Crystal  Space group  System  Theory  Remark  Result
iridium monoboride  Pnma, #62  (001)-oriented surface, 8.1 Å thick film  DFT-LDA  doubtful: it includes the strain energy of another functional's geometry  surface energy 3.0 J/m²
Al6P3AsSb2  Pm  -  HSE  -  theoretical widest gap near the Fermi level 1.373 eV; theoretical gap between filled and empty levels 1.373 eV
TiRh7  Fm-3m  Mg substituting for Ti, 1 in 4  r²SCAN  doubtful  substitution energy 1.3 eV
Nb$_2$Mo$_3$Si$_{10}$  Fmmm, #69  -  r2SCAN+SOC  -  density of states within about 0.4 eV of the Fermi level 0.229 states/eV per atom
Hf$_2$Ta$_2$C$_3$N  Pmmm, #47  neutral tantalum-on-hafnium antisite defect (TaHf) (next to 4 C and 2 N), pure-element reservoirs, 32-atom supercell  PET-MAD-S 1.6 (machine-learned potential)  -  formation energy 1.2 eV
Ag$_2$CdSiS$_3$Te  Cm, #8  (010)-oriented surface, 7.9 Å thick film  HSE  -  mean distance to the nearest neighbour 2.318 Å; distance between the film's outermost nuclei 7.711 Å; shortest distance between two atoms 2.060 Å
Zr3GaO  Cmcm  neutral O vacancy, 30-atom cell  GGA-PBEsol  -  density of states within about 0.4 eV of the Fermi level 0.680 states/eV per atom
Ti$_3$Ta  Imm2, #44  (100)-oriented surface, 7.0 Å thick film  HSE  doubtful: it includes the strain energy of another functional's geometry  surface energy 2.2 J/m²